DFT results

## the reaction Al(CH3)2BrCl* → Al(CH3)2Cl* + Br* on Al-terminated γ-TiAl(110)
harmonic transition-state theory on RPBE//rev-vdW-DF2 results
decadic logarithm of the forward rate coefficient in s⁻¹ at 200 °C: 6.0
decadic logarithm of the forward rate coefficient in s⁻¹ at 300 °C: 7.2
decadic logarithm of the forward rate coefficient in s⁻¹ at 400 °C: 8.0
log10 of the reverse rate coefficient in s⁻¹ per surface site at 300 °C, for unit coverages of the reacting species: 8.6